Compound & Symmetry & System & Theory & Result & measured \\
\hline
indium aluminum arsenide (In3AlAs4) & P-43m & (210) surface & r²SCAN & surface energy 0.9 J/m² & - \\
hcp Pd & P63/mmc & (20-21) surface & r²SCAN & surface energy 1.6 J/m² & Pd (fcc, Fm-3m): mean surface energy = 2.1 J/m² \\
CrSnAsO6 & P-31c & double counting: following, bands: r2scan, kelvin: 600, wavelength: 633 & r²SCAN+DMFT at 600 K with no U on the anions & reflectance at 633 nm by DMFT 18 %; absorption coefficient at 633 nm by DMFT 1.7 per μm; photon energy at which an insulator's absorption reaches 5 per μm by DMFT 2.3 eV; solar absorptance of an insulator's 200 nm film by DMFT 33 % & - \\
half-Heusler YPtBi & - & - & r²SCAN+rVV10 & volume 25 Å³ per atom & - \\